DFT results

V2MoW (Pmmm) by GGA-PBEsol → average DOS within approximately ±0.4 eV of the Fermi level 0.915 states/eV per atom, maximum zone-centre phonon frequency ω_max of the modelled cell 314.6 cm^-1, ΔH_mix relative to VMo (Cmmm) and VW (Cmmm) -0.195 meV/atom
TaW6 (R-3m) by r²SCAN+D3(BJ)-ATM → volume 16.1 Å³/atom
chalcopyrite MgSiP2, P = 1 GPa by r²SCAN (remark: without LO-TO splitting) → top zone-centre optical mode 489 cm^-1
KCdPO4 (I-4) by r²SCAN0 → computed smallest valence-to-conduction band gap at the same k-point 6.353 eV